DFT results

We ran r2SCAN+rVV10 on (cyclopentadienyl)tris(dimethylamido)hafnium adsorbed on Mo(110) with a (2×1) overlayer of 0.5 ML O in threefold hollow sites (1.12 nm² surface unit cell) (remark: crowded by its periodic images) and found that its change in surface dipole moment per simulation cell upon adsorption (positive when its positive end faces outward) is 0.91 e Å, its work-function shift on adsorption is -1.47 eV, its ZPE correction to the adsorption energy is 0.19 eV and its molar entropy of adsorption (harmonic) at 250 °C and 1 bar is -290 J/(mol K).
When the reaction C3H3N2* + H* → imidazole at a full inhibitor layer of imidazole (bound by imidazole + OH* → C3H3N2* + H2O; 3.3 per nm²) on amorphous HfO2 with 6.7 OH per nm² (1.19 nm² cell) is calculated with optB88-vdW//r2SCAN+rVV10 (remark: r2SCAN+rVV10 missed its lab check on layers' densities and losses; one patch of a glass that a learned potential made; other bonds change too), the ΔEr (products adsorbed on the surface) is -0.27 eV, the energy of reaction to the separated products is 1.77 eV and the energy of desorption of the volatile product is 2.04 eV.
When the reaction O-H* + Si(NCO)4 → O-Si(NCO)3* + HNCO on methylated amorphous SiO2 (a model of SiOCH), with 2.8 Si-CH3 and 1.4 OH per nm² (1.45 nm² cell, gas at 10 Pa) is calculated with transition-state theory on ωB97M-V//r2SCAN+rVV10 (remark: not checked against measurements; one patch of a glass that a learned potential made; the slab may have a lower form), the Ea for desorption of the gaseous product (Arrhenius, 250 °C) is 0.38 eV and the log10 of the rate coefficient for desorption of the gaseous product in s⁻¹ at 250 °C is 11.6.
We ran transition-state theory on rev-vdW-DF2//r2SCAN+rVV10 on the reaction Mo(MeCp)(CO)(NO)* + H2 → MoH(CO)(NO)* + MeCpH on amorphous MoO3 with 4.1 OH per nm² (a model of molybdenum's native oxide), carrying the product of Mo(MeCp)(CO)2(NO) → Mo(MeCp)(CO)(NO)* + CO (lateral cell area 1.46 nm², under 10 Pa of gas) (remark: not checked against measurements; a higher saddle may lie on the way; a lower path may exist; a spin crossing wasn't calculated; its electronic state is in doubt; one patch of a glass that a learned potential made; the precursor's own reaction is doubtful) and found that its log10 of the net turnover frequency in s⁻¹ at 150 °C, neglecting competing reactions is -15.9, its log10 of the net turnover frequency in s⁻¹ at 250 °C, neglecting competing reactions is -12.2, its log10 of the net turnover frequency in s⁻¹ at 350 °C, neglecting competing reactions is -9.7 and its log10 of the net turnover frequency in s⁻¹ at 450 °C, neglecting competing reactions is -7.9.
We ran transition-state theory on optB88-vdW//r2SCAN+rVV10 on the reaction Ru(tmm)(CO)3 → C7H5O3Ru* + H* (by C-H scission; Ru(tmm)(CO)3 = tricarbonyl(trimethylenemethane)ruthenium) at a full inhibitor layer of butanoic acid (bound by nPrCOOH → C4H7O2* + ½ H2; 6.3 per nm²) on clean Ru(0001) surface (lateral cell area 1.57 nm², under 10 Pa of gas) (remark: not checked against measurements; from a constrained structure, not a true saddle; the final products' energy is unknown; the inhibitors move aside, over an unknown barrier; with estimated vibrations) and found that its log10 of the net turnover frequency in s⁻¹ at 150 °C, neglecting competing reactions is -84.4, its log10 of the net turnover frequency in s⁻¹ at 250 °C, neglecting competing reactions is -68.5 and its log10 of the net turnover frequency in s⁻¹ at 350 °C, neglecting competing reactions is -57.7.
We ran transition-state theory on rev-vdW-DF2//r2SCAN+rVV10 on the reaction CoCp2 → C10H9Co* + H* (by C-H scission; CoCp2 = bis(cyclopentadienyl)cobalt) on clean W(110) surface (lateral cell area 1.13 nm², under 10 Pa of gas) (remark: this method missed its lab check on sticking probabilities) and found that its log10(k_rev/s⁻¹) at 250 °C is 3.0.
We ran transition-state theory on optB88-vdW//r2SCAN+rVV10 on the reaction [C4H9S]* + AlH3(NMe3) → H* + [C4H9S]AlH2(NMe3) (AlH3(NMe3) = trihydrido(trimethylamine)aluminium) at a full inhibitor layer of butanethiol (bound by BuSH → C4H9S* + ½ H2; 5.6 per nm²), less one molecule per cell, on bare TiN(100) surface (lateral cell area 1.78 nm², under 10 Pa of gas) (remark: not checked against measurements; from a constrained structure, not a true saddle; its electronic state is in doubt; the products lie above the transition state; the reference layer relaxed to a lower form; the top may be a constrained point on the way into the layer; with estimated vibrations) and found that its decadic logarithm of the rate coefficient in s⁻¹ for reaction out of the adsorbed state at 250 °C is 6.0.
When the reaction Mo(CO)6 → Mo(CO)5* + CO on GaN(0001) with a mixed 3:1 OH:H2O termination, one group on every top Ga atom (1.05 nm² surface unit cell) is calculated with HSE06-D3(BJ)//r2SCAN+rVV10 (remark: r2SCAN+rVV10 missed its lab check on barriers; the polar slab has an unscreened field; the slab has a lower form), the activation energy Ea referenced to the adsorbed state is 1.38 eV and the ΔE‡ relative to the separated reactants is 0.91 eV.
We ran transition-state theory on r2SCAN+rVV10 on the reaction Ru(acac)3 → C15H20O6Ru* + H* (by C-H scission; Ru(acac)3 = tris(acetylacetonato)ruthenium) on clean Co(0001) surface (lateral cell area 1.47 nm², under 10 Pa of gas) (remark: this method missed its lab check on sticking probabilities; a higher saddle may lie on the way; assumes that the H is carried off; crowded by its periodic images; the adsorbed molecule has a nearly broken bond; with estimated vibrations) and found that its log10 of the net turnover frequency in s⁻¹ at 150 °C, neglecting competing reactions is -1.1, its log10 of the net turnover frequency in s⁻¹ at 250 °C, neglecting competing reactions is 1.3, its log10 of the net turnover frequency in s⁻¹ at 350 °C, neglecting competing reactions is 2.9 and its log10 of the net turnover frequency in s⁻¹ at 450 °C, neglecting competing reactions is 3.8.
When the reaction O-H* + MoCl5 → O-MoCl4* + HCl on hydroxylated hexagonal La2O3(0001), with 10.0 OH per nm² (1.20 nm² cell) is calculated with r2SCAN+rVV10 (remark: the saddle covers only an earlier part of the step; the saddle covers only part of the step; the saddle may be that of another motion; the slab has a lower form; the surface has many forms, and lower ones may exist), the Bader partial charge on the reacting Mo atom in the transition-state structure is 2.21 e and the Bader partial charge on the reacting Cl atom in the transition-state structure is -0.77 e.
We ran optB88-vdW//r2SCAN+rVV10 on the reaction C5H9O2* → C5H9O* + O* at a full inhibitor layer of pivalic acid (bound by tBuCOOH → C5H9O2* + ½ H2; 3.4 per nm²) on clean Cu(111) surface (1.48 nm² surface unit cell) (remark: r2SCAN+rVV10 missed its lab check on layers' densities and losses; other bonds change too; the products may lie far above their lowest places) and found that its ΔEr (products adsorbed on the surface) is 1.66 eV.
When the reaction [C2H5O]* + MoCl5 → Cl* + [C2H5O]MoCl4 at a full inhibitor layer of ethanol (bound by EtOH → C2H5O* + H*; 5.1 per nm²) on bare C54 TiSi2(001) surface (1.57 nm² surface unit cell) is calculated with r2SCAN+rVV10 (remark: not checked against measurements; an unconfirmed saddle; the adsorbed precursor is ionized, so this holds only at about one per cell; the slab has a lower form), the activation energy Ea referenced to the adsorbed state is 0.82 eV.
We ran transition-state theory on r2SCAN+rVV10 (no better than guessing on published processes) on the initial uptake of MoO2Cl2 with no inhibitor on bare Mo(110) versus hydroxylated wurtzite ZnO(0001), with 5.6 bridging OH per nm² (gas-phase precursor at a pressure of 10 Pa) (remark: this method missed its lab check on sticking probabilities; first steps on ideal surfaces, not a film's selectivity; this approach missed its lab check on selectivity; uptake on Mo(110) may be too high; uptake on ZnO may be too high) and found that its base-10 logarithm of the uptake rate on Mo(110) relative to ZnO at 250 °C is 0.0, its base-10 logarithm of the uptake rate on Mo(110) relative to ZnO at 400 °C is 0.0 and its base-10 logarithm of the uptake rate on Mo(110) relative to ZnO at 550 °C is 0.0.
When the reaction Ge-H* + MoCl5 → Ge-MoCl4* + HCl on 2×1 reconstruction of the Si0.5Ge0.5 (100) surface terminated with one hydrogen per dimerized atom (1.22 nm² surface unit cell) is calculated with optB88-vdW//r2SCAN+rVV10 (remark: r2SCAN+rVV10 missed its lab check on barriers; one random arrangement of the alloy), the activation energy Ea referenced to the adsorbed state is 0.60 eV and the ΔE‡ relative to the separated reactants is -0.38 eV.
We ran HSE06-D3(BJ)//r2SCAN+rVV10 on the reaction MoO2Br2 → MoO2Br* + Br* (with one of the surface's O pulled off it and onto the Mo in the product's settled form) on w-CoO(0001) with a bridging OH density of 5.7 × 10¹⁴ cm⁻² (Co native oxide model) (1.40 nm² surface unit cell) (remark: not checked against measurements; other bonds change too) and found that its ΔEr for forming the adsorbed products from the non-interacting reactants, with the surface annealed is -3.41 eV.
When the reaction [C4H11O3P]* + Ru(tmm)(CO)3 → [C4H11O3P]Ru(tmm)(CO)2* + CO (Ru(tmm)(CO)3 = tricarbonyl(trimethylenemethane)ruthenium) at a full inhibitor layer of butylphosphonic acid (bound by BuPO3H2 + OH* → PC4H10O3* + H2O; 3.8 per nm²), less one molecule per cell, on disordered RuO2 layer on Ru(0001), with 3.8 OH per nm² (a model of ruthenium's native oxide) (1.57 nm² cell, gas at 10 Pa) is calculated with transition-state theory on r2SCAN+rVV10 (remark: not checked against measurements; an unconfirmed saddle; one patch of a glass that a learned potential made; the reference layer relaxed to a lower form; with estimated vibrations), the Arrhenius parameter Ea for the rate constant from the adsorbed state at 250 °C is 1.71 eV, the log10 of the prefactor of the reaction from the adsorbed state in s⁻¹ at 250 °C is 12.4, the decadic logarithm of the rate coefficient in s⁻¹ for reaction out of the adsorbed state at 250 °C is -4.1 and the log10(k_rev/s⁻¹) at 250 °C is 9.5.
When the reaction Cl* + Hf(NEtMe)4 → NEtMe* + HfCl(NEtMe)3 (Hf(NEtMe)4 = tetrakis(ethylmethylamido)hafnium) on β-Si3N4(0001) with Cl and NH coverages of 6.0 and 6.0 nm⁻² (lateral cell area 1.50 nm², under 10 Pa of gas) is calculated with transition-state theory on optB88-vdW//r2SCAN+rVV10 (remark: r2SCAN+rVV10 missed its lab check on sticking probabilities), the log10 of the net turnover frequency in s⁻¹ at 150 °C, neglecting competing reactions is -25.9, the log10 of the net turnover frequency in s⁻¹ at 250 °C, neglecting competing reactions is -22.2, the log10 of the net turnover frequency in s⁻¹ at 350 °C, neglecting competing reactions is -19.6 and the log10 of the net turnover frequency in s⁻¹ at 450 °C, neglecting competing reactions is -17.8.